Crystal  System  Method  Ground-state q$_{Bader}$(Mo) [e]
2H-MoS$_{2}$  Re$_{Mo}$-V$_{S}$ pair, 2H polytype, at the measured lattice, charge +1, atom: Mo with 5 S at 2.37 to 2.39 Å, 2.4 Å from the defect  r2SCAN  1.14